DFT results

1. WMo₂VS₈ (space group P3m1, no. 156), arsenic substituting for sulfur (site 4 of 8), site fraction 1/24: HSE12s total magnetization of the cell 2.969 μ_B, maximum site-projected spin moment 1.127 μ_B
2. ferroelectric lithium metaniobate (space group R3c, no. 161), zinc substituting for lithium, site fraction 1/8: DFT-HSE06 (remark: doubtful) total magnetization of the cell 0.500 μ_B, maximum site-projected spin moment 0.062 μ_B
3. Ti3SiO8 (space group P2/m), Bi substituting for Si, 1 in 4: DFT-r2SCAN total magnetization of the cell 1 μ_B, maximum site-projected spin moment 0.154 μ_B
4. indium orthovanadate-V, lithium substituting for vanadium, site fraction 1/4: DFT-r2SCAN (remark: doubtful) total magnetization of the cell 4 μ_B
5. distrontium stannate (Sr₂SnO₄) (space group Cmce, no. 64), vanadium substituting for strontium, 25% V-doped: AK13 total magnetization of the cell 1 μ_B, maximum site-projected spin moment 1.046 μ_B
6. ZnVF₅ (space group C2/c, no. 15), neutral zinc self-interstitial, cell size N_atoms = 28: r²SCAN+rVV10 total magnetization of the cell 10 μ_B, maximum site-projected spin moment 2.086 μ_B
7. monoclinic digallium trisulfide (space group Cc, no. 9), lithium substituting for gallium (site 1 of 2), site fraction 1/24: GAM (remark: doubtful: the moment doesn't fit the electron count, so bands are partly filled on this k-mesh) total magnetization of the cell 1.474 μ_B, maximum site-projected spin moment 0.417 μ_B
8. HfMoO4 (space group I41/amd), neutral Mo-on-Hf antisite, 24-atom cell: DFT-r2SCAN total magnetization of the cell 10 μ_B, maximum site-projected spin moment 1.461 μ_B
9. Al₂AsSb (space group P3m1, no. 156), neutral vacant arsenic site (site 2 of 2), cell size N_atoms = 32: DFT-PBEsol (remark: doubtful) total magnetization of the cell 0.332 μ_B, maximum site-projected spin moment 0.029 μ_B
10. Al₃B₂As₅ (space group Cm, no. 8), neutral vacant arsenic site (next to 1 B), cell size N_atoms = 30: r²SCAN+rVV10 total magnetization of the cell 1 μ_B, maximum site-projected spin moment 0.176 μ_B
11. Sr₃Ga₃N₅ (space group P-1, no. 2), neutral vacant strontium site (site 3 of 3), cell size N_atoms = 44: r²SCAN+D3(BJ) total magnetization of the cell 2 μ_B, maximum site-projected spin moment 0.611 μ_B
12. ScGa₂AlN₄ (space group Pm, no. 6), hafnium substituting for scandium, site fraction 1/4: rSCAN (remark: doubtful) total magnetization of the cell 0.427 μ_B, maximum site-projected spin moment 0.075 μ_B
13. Ca₃GeN₃ (space group R-3, no. 148), neutral vacant nitrogen site, cell size N_atoms = 28: DFT-r2SCAN total magnetization of the cell 1 μ_B, maximum site-projected spin moment 0.031 μ_B
14. Ti₃Mo₂Co (space group P4/mmm, no. 123), neutral antisite titanium on the cobalt sublattice, cell size N_atoms = 24: DFT-r2SCAN (remark: doubtful: the result may have an error that comes from the set-up or the analysis) total magnetization of the cell 1.527 μ_B
15. Rb₂SeCl₆ (space group Fm-3m, no. 225), neutral rubidium self-interstitial, cell size N_atoms = 36: DFT-PBEsol total magnetization of the cell 1 μ_B, maximum site-projected spin moment 0.387 μ_B
16. rhombohedral tetraaluminium tricarbide, manganese substituting for aluminum (site 2 of 2), site fraction 1/16: DFT-PBEsol total magnetization of the cell 4 μ_B, maximum site-projected spin moment 3.345 μ_B